6-layer stack of BN in Ab Bc Ca Ab Ca Ab stacking, site letters run upward through the stack, cations lowercase and anions uppercase by rev-vdW-DF2 with spin-orbit coupling (remark: not checked against measurements) => CBM weight on layer 5 from the bottom 13 %, CBM weight on layer 6 from the bottom 3 %